{"compound": "HfNbMn2", "space_group": "I4/mmm", "method": "r²SCAN with spin–orbit coupling", "manganese orbital moment m_orb for S ∥ c [μ_B]": -0.013, "m_orb(Mn) for M ∥ a [μ_B]": -0.007}